Computed values

compound; symmetry; system; theory; remark; d_min(F–Sn), q = +1 [Å]
rutile SnO2; P42/mnm; interstitial F; HSE06 hybrid DFT; the guest may have taken a host atom's site; 2.16